According to PBEsol, Mg2SbI (space group P-6m2) (at 0.5 GPa) has a volume per atom of 28 Å^3/atom.